DFT results

| crystal | space group | system | functional | remark | formation energy [eV/atom] | measured |
|---|---|---|---|---|---|---|
| Ni2CuAuSn8 | P4/mmm, #123 | 1 + 1 superlattice | MACE-MPA-0 (machine-learned potential) | - | -0.10 | - |
| TaRuGe | Pnma, #62 | - | optB86b-vdW | doubtful: it includes the strain energy of another functional's geometry | -0.33 | - |
| TaIr5 | Cmmm | - | r2SCAN-L | doubtful: it includes the strain energy of another functional's geometry | -0.42 | - |
| TiCrAu10 | Pmmm, #47 | 1 + 1 superlattice | DFT (r2SCAN) | - | -0.12 | - |
| RuWO4 | Cmmm | 1 + 1 superlattice | SCAN+rVV10 | - | -1.73 | - |
| Co2Ir2Rh | P4/m, #83 | 1 + 1 superlattice | PET-OMat-S (machine-learned potential) | - | 0.04 | - |
| Hf2CSe | R3m, #160 | - | DFT-PBEsol | - | -1.24 | - |
| ZrTaCo | Fmmm, #69 | - | DFT-PBEsol | - | -0.24 | - |
| CuTlSe2 | I-42d, #122 | - | DFT-PBEsol | - | -0.20 | formation enthalpy = -97.2 kJ/mol (298 K, EMF) |
| Cu2InAlS2Se2 | P1, #1 | - | PET-MAD-S 1.6 (machine-learned potential) | - | -0.73 | - |
| Ti3Ni | Pm-3n, #223 | - | DFT (r2SCAN) | - | -0.18 | - |
| CsRbH2Te2 | P21/m | 2 + 2 superlattice | TM | - | -0.57 | - |
| LaFeAl3 | Pm-3m, #221 | - | revTPSS | doubtful: it includes the strain energy of another functional's geometry | -0.37 | - |
| HfTiCu3 | P4mm, #99 | 1 + 1 superlattice | vdW-DF2 | doubtful: it includes the strain energy of another functional's geometry | -0.07 | - |
| InGaBiAs | Pmm2, #25 | 3 + 3 superlattice | DFT (r2SCAN) | - | -0.16 | - |
| Au6CuPdIn2 | P3m1, #156 | 1 + 1 superlattice | r2SCAN+rVV10 | doubtful: it includes the strain energy of another functional's geometry | -0.05 | - |
| Pt2InGaSi2 | P-4m2, #115 | 1 + 1 superlattice | r2SCAN-L | doubtful: it includes the strain energy of another functional's geometry | -0.41 | - |
| Ni4BC | P-3m1, #164 | 2 + 2 superlattice | hybrid DFT (HSE06) | doubtful: it includes the strain energy of another functional's geometry | 0.16 | - |
| BaLa2Fe | R3m | - | WC | doubtful: it includes the strain energy of another functional's geometry | 0.23 | - |
| PdPtNi2Ge2 | P4mm, #99 | 1 + 1 superlattice | RPA@r2SCAN | - | -0.41 | - |
| MgCoPtIn | P4/mmm | 1 + 1 superlattice | DFT-PBEsol | - | -0.28 | - |
| ZrTiPt2Si4 | C2/m, #12 | 2 + 2 superlattice | DFT (r2SCAN) | - | -0.78 | - |
| Mg2TiNb2In | Amm2, #38 | 1 + 1 superlattice | PET-OMat-S (machine-learned potential) | - | 0.19 | - |
| CaLaCu2Si2Ge2 | Cm, #8 | 2 + 2 superlattice | DFT-PBEsol | - | -0.56 | - |